Computed values

Calculations on a neutral Li interstitial in Sc5InN6 [P-3m1] (36-atom cell, from the pure elements) with SevenNet-l3i5 (machine-learned potential) yield a ΔEf of 2.0 eV.

Calculations on the V_{Si}^{0} defect (site 3 of 3) in open-framework Si (Si24) (36-atom cell, from the pure elements) with EDIP (force field) yield a ΔEf of 2.4 eV.